Ba3B17O4 (space group Pmn21) | r2SCAN meta-GGA | formation energy per atom: -1.15 eV per atom
BaSb2Te4 (space group Pnma) | HSEsol | calculated minimum direct band gap: 0.79 eV | calculated band gap in the presence of spin-orbit coupling: 0.53 eV | crystallographic density Dx: 6.16 g cm⁻³ | signed distance to the hull of all other phases (positive above): 25 meV/atom
O2 Ti3 (space group C2/m) | r²SCAN+U | crystallographic density Dx: 4.98 g cm⁻³
Co1 Er1 Ge1 (space group Pnma) | r2SCAN meta-GGA | shear modulus: 70 GPa | Young's modulus of elasticity: 170 GPa
As3 Co2 Cu3 Ni1 (space group P2_1/m) | r²SCAN+rVV10 (remark: the magnetic order is undecided) | largest site-resolved magnetic moment: 0.43 Bohr magnetons | saturation magnetization: 0.05 T | magnitude of the spin polarisation of the Fermi-level density of states: 18 % | FM stabilisation energy against the most favourable competing order: 0.0 meV per magnetic atom
palladium(III) oxide (space group Cmmm) | r2SCAN meta-GGA | formation energy per atom: -0.51 eV per atom
Hf2GeN4 (space group Pnma) | PET-OMat, harmonic, on a structure that the potential relaxed and DFT didn't | wavenumber of the lowest-lying q = 0 optical phonon computed with an ML potential (negative for an unstable mode): 67 1/cm | highest zone-centre mode wavenumber from an ML force field neglecting LO/TO splitting: 785 1/cm | minimum phonon frequency over cell-doubling q-points with a machine-learned interatomic potential (negative values denote imaginary frequencies): 41 1/cm | frequency of the most unstable phonon mode with a machine-learned interatomic potential (negative, or 0 if all modes are stable): 0 1/cm | maximum phonon frequency (machine-learning potential): 786 1/cm | MLIP-predicted mean phonon wavenumber: 381 1/cm
ordered ScSn0.5Si0.5Se3 (space group P-1) | r²SCAN+rVV10 | calculated band gap: 0.46 eV
silicon monosulfide (space group C2/c) | AFQMC on cohesion (against r²SCAN+rVV10) | cohesive energy correction ΔE_coh from AFQMC: -0.01 eV per atom
ordered Hg0.5Zn0.5As2 (space group Pc) | r²SCAN+rVV10 | calculated band gap: 0.85 eV
Mo2 Nb1 O12 Ti1 Y1 (space group Cm) | r²SCAN+rVV10 | formation energy per atom: -2.75 eV per atom
Nb1 S3 Sb1 (space group Pnma) | optB86b-vdW | crystallographic density Dx: 4.95 g cm⁻³ | signed distance to the hull of all other phases (positive above): 53 meV/atom | density of states at the Fermi level: 0.36 per eV per atom
CuTiO3 (space group Cc) | r²SCAN+U | altermagnetic (AM) stabilisation energy ΔE = min(E_non-AM) − min(EAM): -11.9 meV per magnetic atom
Ga1 Hf1 Ir1 Os1 (space group F-43m) | r²SCAN+rVV10 | compression modulus: 251 GPa
Al2 In1 Mn1 (space group P4/mmm) | r2SCAN meta-GGA | crystallographic density Dx: 5.28 g cm⁻³ | signed distance to the hull of all other phases (positive above): 177 meV/atom | cohesive energy per atom: 3.22 eV per atom | density of states at the Fermi level: 0.44 per eV per atom
K5Ag8TbF32 (space group P422), (110) surface | r2SCAN meta-GGA (remark: may be polar) | surface energy σ: 0.29 J/m2
CuPt-ordered InSb0.5As0.5, (10-11) slab | r²SCAN+rVV10 | surface energy σ: 0.68 J/m2
Mo1 S6 V2 (space group P3m1) | r²SCAN+rVV10 | volume: 17.8 Å³ per atom
MgScNH2 (space group P3m1) | HSE06 hybrid DFT | calculated minimum direct band gap: 3.59 eV
Mg1 Mn2 N1 Sb1 (space group P4/mmm) | r2SCAN meta-GGA | net magnetization: 0.00 μ_B/atom
Sb2 Si1 Te5 (space group C2/c) | r²SCAN+rVV10 | volume: 32.3 Å³ per atom
C3 Cu2 S3 (space group P-1) | r2SCAN meta-GGA | shear modulus: 25 GPa | Young's modulus of elasticity: 65 GPa
Co8 Hf2 Sn3 Ti3 (space group Pm-3m) | r2SCAN meta-GGA | net magnetization: 0.50 μ_B/atom
α-diniobium carbide (space group Pnma) | r2SCAN meta-GGA | formation energy per atom: -0.59 eV per atom [measured: Nb2C (phase not stated): formation enthalpy -45.4 kcal/mol (298 K)]